Computed values

compound & system & method & remark & result \\
\hline
amorphous SiO2 surface with an OH density of 4.1 nm⁻² & reaction Ru(dmbd)(CO)3 → Ru(dmbd)(CO)2* + CO (Ru(dmbd)(CO)3 = tricarbonyl(2,3-dimethylbutadiene)ruthenium) at a full inhibitor layer of bis(dimethylamino)dimethylsilane (bound by SiMe2(NMe2)2 + H* → SiC4H12N* + C2H7N; 2.1 per nm²), 1.45 nm² supercell, gas pressure 10 Pa & transition-state theory on optB88-vdW//r²SCAN+rVV10 & not checked against measurements; one patch of a glass that a learned potential made; the slab has a lower form; with estimated vibrations & log10 of the first-order rate constant for reaction of the adsorbed species, in s⁻¹, at 250 °C -10.6 \\
bare ruthenium(0001) & reaction HfCp(NMe2)3 → C11H22HfN3* + H* (by C-H scission; HfCp(NMe2)3 = (cyclopentadienyl)tris(dimethylamido)hafnium) at a full inhibitor layer of butanoic acid (bound by nPrCOOH → C4H7O2* + ½ H2; 6.3 per nm²), 1.57 nm² supercell, gas pressure 10 Pa & transition-state theory on rev-vdW-DF2//r²SCAN+rVV10 & not checked against measurements; a surface atom is drawn up, over an unknown barrier; from a constrained structure, not a true saddle; with estimated vibrations & log10 of the first-order rate constant for reaction of the adsorbed species, in s⁻¹, at 250 °C -68.9 \\
OH- and NH-terminated β-Si3N4(0001) (6.0 OH/nm², 6.0 NH/nm²) & reaction O-[C3H9Si]* + Ru(EtCp)2 → O-Ru(EtCp)* + [C3H9Si]EtCp (Ru(EtCp)2 = bis(ethylcyclopentadienyl)ruthenium) at a full inhibitor layer of (dimethylamino)trimethylsilane (bound by SiMe3(NMe2) + H* → SiC3H9* + C2H7N; 2.0 per nm²), 1.50 nm² supercell, gas pressure 10 Pa & transition-state theory on HSE06-D3(BJ)//r²SCAN+rVV10 & not checked against measurements; from a constrained structure, not a true saddle; the slab has a lower form; with estimated vibrations & log10 of the first-order rate constant for reaction of the adsorbed species, in s⁻¹, at 250 °C -40.1 \\
amorphous HfO2 with 6.7 OH per nm² & reaction O-H* + Hf(NMe2)4 → O-Hf(NMe2)3* + HNMe2 (Hf(NMe2)4 = tetrakis(dimethylamido)hafnium) at a full inhibitor layer of methoxytrimethylsilane (bound by SiMe3(OMe) + H* → SiC3H9* + CH4O; 2.5 per nm²), less one molecule per cell,, 1.19 nm² cell, gas at 10 Pa & transition-state theory on HSE06-D3(BJ)//r²SCAN+rVV10 & not checked against measurements; from a constrained structure, not a true saddle; one patch of a glass that a learned potential made; with estimated vibrations & log10 of the first-order rate constant for reaction of the adsorbed species, in s⁻¹, at 250 °C 10.2; log k_b (base 10, backward reaction, s⁻¹) at 250 °C 11.5; log10 of the fraction of impinging molecules that react at 250 °C 0.0 \\
amorphous Al2O3 surface with an OH density of 7.2 nm⁻² & reaction MoO2Br2 → MoO2Br* + Br* at a full inhibitor layer of acetylacetone (enol) (bound by Hacac + OH* → C5H7O2* + H2O; 3.6 per nm²), less one molecule per cell,, 1.11 nm² supercell, gas pressure 10 Pa & transition-state theory on rev-vdW-DF2//r²SCAN+rVV10 & not checked against measurements; from a constrained structure, not a true saddle; one patch of a glass that a learned potential made; the slab has a lower form; with estimated vibrations & log10 of the first-order rate constant for reaction of the adsorbed species, in s⁻¹, at 400 °C 4.9 \\